PET-OMat-S+D3(BJ) (machine-learned potential) run on ordered Ga₀.₂Al₀.₈P in R3m, no. 160 finished: volume = 20.2 Å³/atom